Simulation summary

BaBi2O6 (P-31m), (10-11) surface, 3.7 Å film | LDA | ionization energy 6.3 eV
WTe2, sheet | LDA | ionization energy 5.0 eV